| compound | case | method | remark | isotropic ¹⁸³W hyperfine coupling a [MHz] |
|---|---|---|---|---|
| baddeleyite-type HfO$_2$ | S-W pair (S$_{\mathrm{O}}$–W$_{\mathrm{Hf}}$), charge -1, spin 3/2, on the O site with 3 Hf at a mean 2.08 Å, about C1 symmetry, nucleus: W with 5 O at 2.02 to 2.20 Å and 1 S at 2.29 Å, part of the defect and with the most spin | PBEsol on HSE06 geometries | transition-metal guests' couplings missed their lab check; much of the isotropic part may be the PAW potential's error; the PAW potential made test molecules' isotropic parts too large; the orbital term is left out, and may be large; the isotropic part lacks core polarization | -72.4 |